Simulation summary

compound & system & method & remark & quadrupole coupling C_Q of ¹¹⁵In [MHz] \\
\hline
amorphous In-Zn mixed oxide with a molar In-to-Zn ratio of 5:1 & In atom (bonded to 5 O; to 6 O without the defect; 3.34 Å from the defect) at interstitial H (charge -1; as a hydroxyl; nearest metals In at 2.7 Å, In at 2.7 Å, In at 2.9 Å, In at 3.3 Å and In at 3.3 Å) & HSE06 on r2SCAN geometries & such values missed their lab check, which had only other elements; a learned potential made the glass; metals trap two of the electrons, and in HSE06 such forms are almost never as stable as charge +1; includes a lasting rearrangement of the glass & -263 \\